Calculated properties

Formula	Symmetry	Case	Theory	Remark	Result
trigonal Li$_{3}$NdBi$_{2}$	P-3m1, No. 164	(11-20) surface, film 4.7 angstroms in thickness	PBEsol	-	theoretical band-gap energy 0.00 eV
monoclinic Sb$_{2}$CrS$_{6}$	C2/m, No. 12	free-standing 2D crystal, 2L	HSE06	-	density of states within about 0.2 eV of the Fermi energy 0.279 states/eV per atom; spin polarization near the Fermi level -33.46 %; maximum local spin moment 2.892 μ_B
orthorhombic DySBr	Pmmn, No. 59	free-standing 2D crystal, 2L	rVV10	-	magnetic moment per atom 1.67 μB per atom
monoclinic MgMnBi$_{2}$S$_{4}$Br$_{2}$	C2/m, No. 12	-	r2SCAN	not the ground state	unit-cell edge length a 12.73 Å; b 3.928 Å; lattice parameter c 9.583 Å
Y2V2O7	C2/m	(110) surface, 16.0 Å film	r2SCAN+D3(BJ)	doubtful: it includes the strain energy of another functional's geometry	surface energy σ 1.15 J m⁻²
Rb2MnHgCl6	Fm-3m	(100) surface, 10.8 Å film	LDA	not the ground state	electron affinity (EA) 5.10 eV
orthorhombic MgPtPd$_{4}$	Cmmm, No. 65	(010) surface, film 17.4 angstroms in thickness	r2SCAN+SOC	-	theoretical band-gap energy 0.00 eV
Cu2ZnI4	I-42m	-	PET-MAD-S 1.6 (machine-learned potential)	without LO-TO splitting	highest optical phonon frequency at Γ 177 1/cm
tetragonal Zr$_{2}$Cu$_{2}$Zn	P4/mbm, No. 127	neutral vacant Zn site (Va$_{Zn}$), 30-atom simulation cell, with respect to the elemental phases	BEEF-vdW	doubtful: it includes the strain energy of another functional's geometry	formation energy 2.58 eV
hexagonal SrMg$_{3}$Ag$_{2}$	P6/mmm, No. 191	-	r2SCAN+rVV10	-	density of states within about 0.4 eV of the Fermi energy 0.487 states/eV per atom
triclinic Pb$_{2}$Bi$_{2}$AsPO$_{10}$	P1, No. 1	-	PBEsol	-	average ε$_{∞}$ 4.594; n$_{∞}$ (orientational average) 2.143
TiNi3Si8	R-3m	Ge substituting for Si (site 1 of 4), 12.5% Ge	r2SCAN	-	unit-cell edge length a 3.741 Å; lattice parameter c 42.05 Å; average nearest-neighbor distance at the 10-coordinate dopant site 2.595 Å; relative change in volume per atom 2.522 %
tetragonal Sc$_{4}$ZrNi$_{5}$	P4/mmm, No. 123	-	optPBE-vdW	doubtful: it includes the strain energy of another functional's geometry	E$_{form}$ -0.52 eV atom⁻¹
hexagonal Mg$_{15}$Y	P-6m2, No. 187	substitutional Zn impurity at the Mg site (Zn$_{Mg}$) (site 5 of 5), 1 out of 30	HISS	-	density of states within about 0.4 eV of the Fermi energy 0.376 states/eV per atom
tetragonal V$_{5}$Cr$_{4}$	I4/mmm, No. 139	(110) surface, film 12.3 angstroms in thickness	HSEsol	-	theoretical band-gap energy 0.00 eV
Sr2ZnNBi	P21/m	(010) surface, 8.4 Å film	vdW-DF-cx	-	VBM depth below vacuum 3.04 eV
tetragonal ordered Ta$_{0.2}$Nb$_{0.8}$Mo	P4/mmm, No. 123	-	r2SCAN+SOC	doubtful: it includes the strain energy of another functional's geometry	E$_{form}$ -0.15 eV atom⁻¹
monoclinic ZnC$_{4}$H$_{2}$O$_{4}$	C2/c, No. 15	substitutional P impurity at the C site (P$_{C}$) (next to 1 H), with 6.25% phosphorus	HISS	-	theoretical energy separation between the highest filled and lowest empty states 2.963 eV; total spin magnetic moment of the cell 1 μ_B; maximum local spin moment 0.172 μ_B
trigonal HfZr$_{2}$S$_{4}$Se$_{2}$	P-3m1, No. 164	neutral vacant Se site (Va$_{Se}$), calculated in a cell of 63 atoms	rVV10	doubtful: the moment doesn't fit the electron count, so bands are partly filled on this k-mesh	total spin magnetic moment of the cell 0.665 μ_B; maximum local spin moment 0.066 μ_B
trigonal Ti$_{3}$VC$_{2}$P$_{2}$	P3m1, No. 156	(11-20) surface, film 7.8 angstroms in thickness	PBEsol	-	theoretical band-gap energy 0.00 eV
trigonal HfZrTaS$_{6}$	P3m1, No. 156	substitutional Nb impurity at the Ta site (Nb$_{Ta}$), 1 out of 4	PBEsol+DMFT	-	largest long-lived d-shell local moment in the paramagnetic state 0.409 μ_B; max. instantaneous d moment 1.736 μ_B
Hf$_{2}$Au$_{3}$	-	(110) slab, thickness ≈ 7 Å, Ag substituted for the outermost Au	PBEsol	-	E$_{vac}$ − E$_{F}$ 4.41 eV
monoclinic ZnN$_{2}$H$_{4}$Te	P2$_{1}$, No. 4	neutral vacant H site (Va$_{H}$) (site 1 of 4), 32-atom simulation cell, with respect to the elemental phases	PBEsol	-	formation energy 1.68 eV
NbW3Se7Te	P3m1	-	sX-LDA	-	density of states within about 0.4 eV of the Fermi energy 0.234 states/eV per atom